Calculated properties

According to r2SCAN, amorphous Ti57Zr33Si10 alloy (at.%) (remark: a learned potential made the glass; the density missed its lab check) has a mean coordination by solid-angle shells of 12.093 and a mean bond length by solid-angle shells of 2.98 Å.

At the r2SCAN level, the Mössbauer hyperfine parameters of 193Ir in FeIr2Al8 [Immm] shows a Mössbauer quadrupole splitting of iridium of -1.86 mm/s, a principal component of the electric field gradient at the iridium site of -11.8 ×10²¹ V/m² and an asymmetry parameter of the electric field gradient at Ir of 0.41.